Simulation summary

Q: What does r2SCAN give for the (001) surface of HfW7 in C2/m?
A: The surface energy per unit area is 3.4 J/m^2.

Task: estimate the HSE06 result for ZnO in No. 157.
Answer: magnetic moment 0.0 μB/atom
As measured, ZnO (P63mc) has a saturation moment per atom of 0.0045 μB (298 K, defect-induced, 480 nm sputtered oxygen-tuned film; thicker films diamagnetic, SQUID magnetometry).

Q: What does r2SCAN give for Na2LiCuAl4Si2 in No. 139?
A: The modulus of rigidity is 28.6 GPa and the Young's modulus is 72.1 GPa.

Q: What does r2SCAN give for La4NiAl in No. 216?
A: The formation energy from the elements is -0.3 eV atom⁻¹.